alpha-Ta5Si3 (space group I4/mcm) by r2SCAN+rVV10//rev-vdW-DF2 => ΔH_f(298 K), harmonic approximation -0.679 eV/atom
a-HfO2-coated a-Al2O3, Hf atom (bonded to 6 O at 1.98 to 2.22 Å; 2.3 Å from the defect's centre; 3.7 Å into the amorphous HfO2 from the interface) at an O vacancy (charge +2; 4.1 Å into the amorphous HfO2 from the interface) in a stack by PBEsol ΔSCF on HSE06 geometries (remark: atoms' shifts narrowly missed their lab check; one small model of the interface; the frozen core made Hf's shifts 21% too large in test molecules) => Hf 4f BE shift (reference: mean peak position inside the amorphous HfO2, defect absent) 0.50 eV, Hf 4f core-level shift in the initial-state approximation, relative to the average for atoms inside the amorphous HfO2 in the absence of the defect 0.50 eV, total minus initial-state Hf 4f BE shift, both measured from the mean line inside the amorphous HfO2 with the defect absent 0.00 eV
O vacancy with one H inside, in amorphous GaZnO (cation ratio Ga:Zn = 1:5), charge state -1, H–Ga bond 1.71 Å, H–Zn bonds 1.83 and 2.23 Å, shortest H–O distance 2.40 Å by r²SCAN (remark: a learned potential made the glass; this method's wavenumbers just missed their lab check) => harmonic ν_max of H 1330 cm⁻¹, H Bader charge -0.47 e
gaseous GaMe2(hfac), name: (hexafluoroacetylacetonato)dimethylgallium by ωB97X-D3(BJ) => center–ligand internuclear distance R(Ga–C) 1.951 Å, center–ligand internuclear distance R(Ga–O) 1.996 Å, bond angle ∠(C–Ga–C) 135 °, θ_min(C–Ga–O) 105 °, ∠(C–Ga–O)_max 106 °, bond angle ∠(O–Ga–O) 90 °
entrance-channel complex of the gas-phase AlF3 + HI → AlF2I + HF protolysis, multiplicity: singlet by ωB97X-D3(BJ) => interatomic distance R(Al-F) for the bond cleaved during the reaction 1.65 Å, Mayer bond index of the Al-F bond that the reaction cleaves 1.10, interatomic distance R(H-I) for the bond cleaved during the reaction 1.61 Å, Mayer bond index of the H-I bond that the reaction cleaves 0.96, Al–I separation for the bond created by the reaction 2.76 Å, aluminum-iodine bond order from Mayer analysis for the bond that the reaction forms 0.43
slab model of the monoclinic HfO2 (111) surface (P21/c, free-standing, 5 cation layers), 1 O removed per 49 Å² of each surface, with 2 F added in place of each by one-shot HSE06 on r2SCAN+rVV10 orbitals and geometries (remark: not checked against measurements; the k-mesh can miss a band edge) => bulk-referenced electron affinity (average of the two surfaces) 3.02 eV
amorphous In-Ga-Zn oxide (In:Ga:Zn = 3:1:1), In atom (bonded to 6 O; 3.42 Å from the defect) at interstitial H (charge -1; as a hydroxyl; nearest metals In at 2.7 Å, In at 2.8 Å, In at 2.9 Å, Ga at 2.9 Å and Zn at 3.1 Å) by LAK on r2SCAN geometries (remark: such values missed their lab check, which had only other elements; a learned potential made the glass; it may ionize in a larger cell; metals trap two of the electrons, and in HSE06 such forms are almost never as stable as charge +1; includes a lasting rearrangement of the glass) => ¹¹⁵In nuclear quadrupole coupling constant (C_Q) -144 MHz
zinc-blende GaAs (space group F-43m), interstitial O, in its lowest form at each charge by HSE06 => triply degenerate eigenvalue of the elastic dipole tensor (q = -2, E_F = E_v, > 0 for dilatation of the crystal) 3.5 eV
gaseous SeOBr2, name: dibromooxoselenium by binary-encounter-Bethe (BEB) theory on Hartree-Fock orbitals with an ωB97M-V threshold (remark: not checked against measurements) => peak electron-impact TICS 11.9 Å², electron kinetic energy at the ionisation cross-section peak (E_peak) 70 eV
gas-phase dissociative ionization e⁻ + AlMe(OH) → AlMe + OH⁺ + 2 e⁻ by B2GP-PLYP-D3(BJ)//ωB97X-D3(BJ) (remark: not checked against measurements) => reaction threshold energy from thermochemistry at 0 K 16.93 eV
gas-phase dissociation GaMe2(nBu)⁺ → GaMe2⁺ + nBu by ωB97M-V//ωB97X-D3(BJ) (remark: not checked against measurements) => ΔE_diss(0 K) 0.99 eV
clean W(110) surface, reaction SiMe3(NEt2) → C7H18NSi* + H* (by C-H scission; SiMe3(NEt2) = (diethylamino)trimethylsilane), lateral cell area: 1.13 nm² by optB88-vdW//r2SCAN+rVV10 (remark: r2SCAN+rVV10 missed its lab check on barriers) => E_a from the adsorbed state 0.52 eV, transition-state level, with the zero of energy at the separated reactants -0.43 eV
α-quartz SiO2(0001) with a geminal silanol density of 9.7 nm⁻², etch step (*O)SiF3 + COF2(g) → *OCOF + SiF4(g) (COF2 breaking the last Si-O back bond; once the site has reacted with 1 HF), periodic slab with a lateral area of 1.44 nm² by RPBE//r2SCAN+rVV10 (remark: r2SCAN+rVV10 missed its lab check on barriers) => energy barrier from the adsorbed reactants to the transition state 3.82 eV, transition-state energy minus the sum of the isolated reactant energies 4.03 eV, backward barrier from the surface-bound products 3.47 eV
N_O in a-InGaZnO4, O site, original bond lengths 1.84 Å (Ga), 1.96 Å (Zn), 2.19 Å (In) by HISS (remark: a learned potential made the glass; not checked against measurements, and a related check on crystals missed; a single hole may be bound too weakly; one site in one model; includes a lasting rearrangement of the glass) => (+/0) charge transition level below the CBM 1.88 eV, (0/-) charge transition level below the CBM 0.66 eV, (+/0) charge transition level above the VBM 1.61 eV, (0/-) charge transition level above the VBM 2.83 eV
gas-phase reaction [In(OH)3]2 → 2 In(OH)3 by a collision-limit estimate on PBE0-D3(BJ) (remark: not checked against measurements) => upper-limit estimate of log10(k_∞ / s⁻¹) at T = 200 °C -3.7, upper-limit estimate of log10(k_∞ / s⁻¹) at T = 300 °C 0.1, upper-limit estimate of log10(k_∞ / s⁻¹) at T = 400 °C 2.7
glassy Si4O5N2, one Ar atom, at the bottleneck of one simulation cell, within a ring of 7 Si, 3 N and 4 O, centered 2.16 Å from the nearest atom of the unperturbed glass, shortest contact Ar···O 2.50 Å by r2SCAN+rVV10 (remark: a learned potential made the glass) => jump length across the barrier 7.7 Å, maximum displacement of any glass atom between the initial and final states of the hop 0.2 Å, energy barrier for that single jump from its higher-energy side at coarser settings 2.08 eV, E_TS − E(deeper site) for that single hop at coarser settings 2.45 eV
Ce-doped polar orthorhombic HfO2 (Pca2₁) with Ce on 12.5% of cation sites, (111) film with ε_xx = ε_yy = -2% in the film plane, one quasirandom Hf28Ce4O64 supercell, monodomain, index 1 for the long axis, index 3 for the polarization direction relative to fluorite by r²SCAN (remark: not checked against measurements) => effective piezoelectric coefficient d33,f of a clamped film along the film normal -3.96 pm/V
calcium fluoride (space group Fm-3m, #225), fluorite, sheared on the (001) plane in the [110] direction, all other stresses relaxed to zero by RPBE (remark: past the first instability in r2SCAN) => τ_true at shear strain γ = 19.6% 2.96 GPa, τ_true at shear strain γ = 21% 2.95 GPa, τ_true at shear strain γ = 22.8% 2.88 GPa, τ_true at shear strain γ = 24.5% 2.76 GPa
HNEt2 adsorbed on hydroxylated anatase TiO2(001), with 4.7 terminal OH per nm², 0.78 intact molecules per nm² by ωB97M-V//r2SCAN+rVV10 (remark: not checked against measurements; the real surface's reconstruction is left out; at best metastable, as a reacted form is lower in r2SCAN+rVV10) => adsorption energy (negative if bound) -1.22 eV
substitutional Rh on the W site in amorphous W36Si14N50, unweighted average over sites by RPBE on r2SCAN geometries (remark: not checked against measurements; a learned potential made the glass; the glass settled further at some sites) => E_sub with μ_Rh and μ_W set to the bulk elements -0.14 eV
the gas-phase dissociation SbH2(OEt)⁻ → SbH2⁻ + OEt by ωB97M-V//ωB97X-D3(BJ) (remark: not checked against measurements; a structure keeps a stray imaginary mode) => ΔE_diss(0 K) 1.39 eV
bare NiAl(110), S atom (bonded to 2 Ni and 2 Al of the surface) of reacted SF4 (split into S (on Al and Ni), 2 × F (on Al and Ni) and 2 × F (on Al)), coverage 1.08 per nm² by PBEsol ΔSCF on r2SCAN+rVV10 geometries (remark: its lab check passed, but had no case like this; other products may be lower) => sulfur 2p3/2 electron binding energy below the Fermi level after calibration against a single experimental peak 161.56 eV
bare TiN(100) surface, reaction [C4H9S]* + Ru(dmbd)(CO)3 → [C4H9S]Ru(dmbd)(CO)2* + CO (Ru(dmbd)(CO)3 = tricarbonyl(2,3-dimethylbutadiene)ruthenium) at a full inhibitor layer of butanethiol (bound by BuSH → C4H9S* + ½ H2; 5.6 per nm²), A = 1.78 nm², P = 10 Pa by transition-state theory on r2SCAN+rVV10 (remark: not checked against measurements; from a constrained structure, not a true saddle; its electronic state is in doubt; the final products' energy is unknown; the reference layer relaxed to a lower form; with estimated vibrations) => log10(net TOF / s⁻¹) at 150 °C, without competing reactions -59.2, log10(net TOF / s⁻¹) at 250 °C, without competing reactions -48.6, log10(net TOF / s⁻¹) at 350 °C, without competing reactions -41.3
platinum (space group Fm-3m, #225), unsupported 2.26-nm-thick nanosheet with (111) faces, made, 10 monolayers by r2SCAN on rescaled PBEsol geometries (remark: this method missed its lab check on elements' work functions) => Φ 5.77 eV
glassy Al2O3, one Kr atom by transition-state theory on PBE0-D3(BJ) on r2SCAN+rVV10 geometries (remark: not checked against measurements; a learned potential made the glass; uncertain by an order of magnitude or more; a real film may be far more permeable; in some cells the gas only turns or shifts at the saddle, or one of the path's saddles is unconfirmed, so the barrier may be too low, or a lower path may be missing, or the top is approximate, as no saddle converged) => log10 permeability in mol/(m s Pa) at 25 °C (dilute-gas limit, median of 5 cells) -119.9, log10 permeability in mol/(m s Pa) at 200 °C (dilute-gas limit, median of 5 cells) -80.8, log10 permeability in mol/(m s Pa) at 400 °C (dilute-gas limit, median of 5 cells) -61.0
thermal ALD of RuSi on Ru/Si-terminated CsCl-type RuSi(110) from Ru(acac)2(CO)2, then SiH3N(CH3)2, doses: 10 Pa for 2 s then 100 Pa for 10 s, with 5 s purges, acac: acetylacetonate by a mean-field microkinetic model on rev-vdW-DF2 (worse than guessing on published processes) (remark: this model missed its lab check; the model has no sink for the precursor's carbon, so any that stays limits growth; saturation is unsure, as dense layers rebuild the surface; no growth of RuSi, with solid C favoured; that may be false, as this functional puts deposition too far uphill; not yet steady) => net Ru atom uptake per ALD cycle at 400 °C 0.00 atoms/nm², net Si atom uptake per ALD cycle at 400 °C 0.00 atoms/nm²
reaction MoO2I2(g) + 4 BH3(g) → Mo(s) + 2 BH2OH(g) + 2 BH2I(g) + H2(g) by ωB97M(2) with measured sublimation enthalpies (remark: the same calculation in ωB97M-V missed its lab check) => enthalpy change of the reaction at 298 K -4.03 eV
SiO2/Si0.75Ge0.25(001) strained to Si, Si dangling bond (backed by two Si and one Ge, a centre of the Pb family) near the interface, 0.9 Å into the Si0.75Ge0.25 from interface 1, total charge 0, reaction: Si• + NH3 → Si-NH2 + H by HSE06 (remark: one path at one site in one model; the bonds that change differ from those named; the released atom ends up bonded, not free; may include a change elsewhere in the stack; the products have a lower arrangement; not checked against measurements) => activation energy for the reverse reaction, E_a,r 0.59 eV
dissociation of SiH3N(C(CH3)(NCH3))(CH3)* into Me-amd* and SiH3* on Ru(0001), Me-amd: N,N'-dimethylacetamidinate by harmonic transition-state theory on rev-vdW-DF2 (remark: this method missed its lab check on barriers; it probably has a faster way to split; only an estimate, as no saddle converged; a reactant or product has no intact minimum) => base-10 logarithm of the per-site reverse rate constant in s⁻¹ at 300 °C and unit coverages 0.6
amorphous WO3 with an OH density of 4.1 nm⁻², as a model of native W oxide, reaction MoCl5 → MoCl4* + Cl* at a full inhibitor layer of butanethiol (bound by BuSH + OH* → C4H9S* + H2O; 4.1 per nm²), lateral cell area: 1.46 nm² by rev-vdW-DF2//r2SCAN+rVV10 (remark: not checked against measurements; from a constrained structure, not a true saddle; one patch of a glass that a learned potential made) => transition-state level, with the zero of energy at the separated reactants -0.63 eV, increase in TS energy caused by the inhibitor, relative to the uninhibited surface, each at its best site -0.08 eV
cubic indium oxide, Co at an interstitial site (Co_{i}) by DD-RSH-CAM (remark: a lower state may be missing; less sure for a partly filled d or f shell; the host's gap may be too wide; this method missed its lab check) => (3+/2+) charge transition level above the VBM 1.06 eV, (3+/2+) charge transition level below the CBM 2.61 eV
neutral Sn atom interacting with a neutral Xe atom in vacuum, lowest-energy state found, with respect to the isolated atoms by scalar-relativistic CCSD(T) (remark: not checked against measurements) => potential energy of interaction with the atoms 1.4 Å apart 67.35 eV, potential energy of interaction with the atoms 1.5 Å apart 47.66 eV, potential energy of interaction with the atoms 1.6 Å apart 33.90 eV, potential energy of interaction with the atoms 1.8 Å apart 17.17 eV, potential energy of interaction with the atoms 2 Å apart 8.615 eV, potential energy of interaction with the atoms 2.2 Å apart 4.247 eV